Simulation summary

HSE06 predicts that an O vacancy near the interface of SiO2 on Si(001) (model 2) (0.2 Å into the amorphous SiO2 from interface 1, at a site bonded to 2 Si) (remark: one site in one model; this method missed its lab check) has an isotropic Si-29 hyperfine coupling constant of the atom with the largest spin density, charge state +1 of -265.5 MHz. LAK on r2SCAN geometries predicts that an In atom (bonded to 5 O; 2.56 Å from the defect) at an O vacancy holding one H (charge +1; as H on metal; the missing O was bonded to 3 In; nearest metals In at 2.1 Å, In at 2.3 Å, In at 2.6 Å, In at 2.9 Å and In at 3.3 Å) in a-InGaZnO (In:Ga:Zn = 5:1:6) (remark: such values missed their lab check, which had only other elements; a learned potential made the glass) has a ¹¹⁵In quadrupole coupling C_Q (eQV_zz/h) of -232 MHz. r2SCAN on HSE06 geometries gives the (N<sub>C</sub>–Vac<sub>Si</sub>) defect complex in 4H-SiC [P6<sub>3</sub>mc, hexagonal] (4H polytype, charge 0, spin 3/2, on the hexagonal site of C and the quasi-cubic site of Si, about Cs symmetry, nucleus: Si with 4 C at 1.84 to 1.89 Å, 1.84 Å from the atom with the most spin, mean of 3 alike) (remark: a state with opposed spins is lower; not HSE06's ground state; the isotropic part lacks core polarization) a ²⁹Si isotropic hyperfine coupling constant of 11.0 MHz and an anisotropic HF interaction constant b for ²⁹Si (defined by A∥ = a + 2b) of 0.11 MHz. r²SCAN gives GaAs [F-43m] (in compression along [100], other stresses relaxed) a volumetric strain (expansion positive) under 12% compressive strain of -4.0 %, a volumetric strain (expansion positive) under 14% compressive strain of -4.7 %, a volumetric strain (expansion positive) under 16% compressive strain of -5.3 %, a volumetric strain (expansion positive) under 18% compressive strain of -5.9 %, a volumetric strain (expansion positive) under 20% compressive strain of -6.6 % and a volumetric strain (expansion positive) under 22% compressive strain of -7.2 %.